Calculated properties

- jadeite (NaAlSi2O6) (C2/c), -0.75% biaxial strain in the (001) plane: PBE CBM effective mass 0.43 m₀
- W2MoCrC4 (Cm, no. 8): PBEsol near-Fermi-level density of states (DOS, window half-width ≈ 0.4 eV) 0.239 states/eV per atom, total energy with respect to the Pmm2 configuration with 44% unlike-atom pairs -3.653 meV/atom
- TiNbO4 (I-4m2), +0.8% biaxial strain in the (001) plane: PBE net spin moment 0.10 μ_B/atom
- BaCr2As2 (I4/mmm, no. 139): r²SCAN net spin moment 0.00 μ_B/atom
- ZrHf3O8 (C222): MACE-MPA-0 (machine-learned potential) G_VRH 42.56 GPa, Young's modulus (Voigt–Reuss–Hill average) 117.4 GPa, Poisson's ratio (Voigt–Reuss–Hill average) 0.379, longitudinal wave velocity of the polycrystalline aggregate 5.501 km s⁻¹, polycrystalline shear wave velocity 2.426 km s⁻¹, elastic Debye temperature θD 334.8 K
- Ag3Cd (P63/mmc, no. 194), ε_[0001] = -1.5%, uniaxial: MACE-MPA-0 (machine-learned potential) E(ε) − E(0) 1.253 meV/atom, σ (uniaxial, tension positive) -1.428 GPa
- ThCr2Si2-type SrCo2P2 (I4/mmm, no. 139): PBE near-Fermi-level density of states (DOS, window half-width ≈ 0.2 eV) 0.654 states/eV per atom, spin polarization ratio near the Fermi energy 29.75 %, highest spin moment of any atom 0.399 μ_B, isotropically averaged Drude plasma energy 4.104 eV, in-plane Drude plasma frequency 4.549 eV, intraband plasma energy for polarisation parallel to the c axis 3.024 eV
- ScCuCr2S4 (P4/mmm): RPBE highest spin moment of any atom 0.782 μ_B